compound, symmetry, system, method, remark, surface energy [J/m2], expt.
(001)-oriented cristobalite-type GeO2 surface, P41212, 9.1 Å film, DFT (PBE), -, 1.41, -
(10-10)-oriented Mg6 S3 Se1 Te2 surface, P31m, 12.8 Å film, DFT (PBE), -, 0.29, -
(11-20)-oriented Al3 As1 P2 surface, P3m1, 3.9 Å film, PET-OMat-S (machine-learned potential), -, 0.65, -
calcium beryllium arsenide (CaBe2As2), P-3m1, "(11-20) face, 7.6 Å film", DFT-LDA, -, 0.86, -
lithium scandium telluride (LiScTe2), R3m, "(11-20) face, 9.2 Å film", DFT (PBEsol), -, -0.03, -
calcium aluminum lead silicide (CaAl2PbSi), P3m1, "(11-20) face, 6.5 Å film", DFT-LDA, doubtful: it includes the strain energy of another functional's geometry, 0.84, -
Co-Pd compound CoPd, R-3m, "(11-20) face, 9.2 Å film", DFT (PBE), doubtful: it includes the strain energy of another functional's geometry, 1.90, -
(11-20)-oriented Cd1 Hg1 S1 Se1 surface, R3m, 4.2 Å film, PET-OMat-S+D3(BJ) (machine-learned potential), -, 0.34, -
orthorhombic ZnGeN2, Pna21, "(010) surface, 16.2 Å film", DFT (PBEsol), doubtful: it includes the strain energy of another functional's geometry, 1.77, -
molybdenum chromium silicide (MoCrSi2), P21, "(001) face, 9.4 Å film", r2SCAN meta-GGA, -, 2.27, -
(10-10)-oriented Hf3 S3 Sb2 surface, P-62m, 18.8 Å film, DFT-LDA, doubtful: it includes the strain energy of another functional's geometry, 1.43, -
RuNi, R-3m, "(10-10) surface, 4.5 Å film", SevenNet-0 (machine-learned potential), -, 2.12, -
Ti3NbN4, P4/mmm, "(110) surface, 6.5 Å film", DFT (PBE), -, 1.21, -
hafnium zirconium oxide (HfZrO4), P21/c, "(001) face, 10.7 Å film", DFT (PBE), doubtful: it includes the strain energy of another functional's geometry, 1.30, -
(010)-oriented KNO3 phase IV surface, Pnma, 7.9 Å film, PBEsol+D3, -, 0.46, -
HfZrTi2O8, I-4m2, "(100) surface, 10.2 Å film", PET-OMat-S (machine-learned potential), -, 0.66, -
FeCo2, I4/mmm, "(001) surface, 15.9 Å film", DFT-LDA, doubtful: it includes the strain energy of another functional's geometry, 3.34, -
SnGeO4, Cmmm, "(010) surface, 6.6 Å film", PBE+D3(BJ), doubtful: it includes the strain energy of another functional's geometry, 1.07, -
Au3In, Pmmn, "(100) surface, 4.7 Å film", DFT-LDA, -, 0.92, -
Cs-Rb compound CsRb, Pm-3m, "(110) face, 20.3 Å film", DFT (PBE), -, 0.07, -
platinum palladium silicide (PtPdSi), F-43m, "(110) face, 6.1 Å film", DFT (PBEsol), doubtful: it includes the strain energy of another functional's geometry, 1.47, -
(11-20)-oriented C2 Si1 Ti1 surface, R3m, 7.9 Å film, DFT-LDA, doubtful: it includes the strain energy of another functional's geometry, 2.38, -
Fe-Ni compound Fe4Ni, I4/m, "(110) face, 8.8 Å film", DFT (PBEsol), -, 2.99, -
Ga2AlP3, P3m1, "(11-20) surface, 3.8 Å film", MS2, doubtful: it includes the strain energy of another functional's geometry, 0.76, -
(100)-oriented Al3 As2 P1 surface, I-4m2, 7.9 Å film, DFT (PBEsol), -, 0.85, -
zirconium molybdenum nitride (ZrMoN2), P-6m2, "(11-20) face, 9.0 Å film", PET-OMat-S (machine-learned potential), -, 1.11, -
(001)-oriented rock-salt ZrC surface, -, 14.0 Å film, DFT (PBEsol), -, 1.82, ZrC (Fm-3m): mean surface energy 0.9 J/m²
tungsten titanium oxide (WTiO4), I-4m2, "(100) face, 5.8 Å film", DFT-LDA, -, 1.81, -
(100)-oriented La1 O8 Si2 Ta1 surface, I-4m2, 6.9 Å film, PW91, doubtful: it includes the strain energy of another functional's geometry, 0.48, -
Ni-Cu-Sn compound Ni2CuSn, Ama2, "(100) face, 4.3 Å film", DFT (PBE), -, 1.09, -
Sc-Cd compound ScCd3, P63/mmc, "(0001) face, 7.2 Å film", rev-vdW-DF2, doubtful: it includes the strain energy of another functional's geometry, 0.97, -
VWN2, P-6m2, "(11-20) surface, 5.7 Å film", PET-MAD-S 1.6 (machine-learned potential), -, 2.86, -